First-principles data

At the BEEF-vdW level, RuFeMn8Ti10 (#139) (remark: doubtful: it includes the strain energy of another functional's geometry) shows an enthalpy of mixing ΔH_mix from the P4/mmm end members Ti5Mn4Fe and Ti5Mn4Ru of 2.869 meV/atom.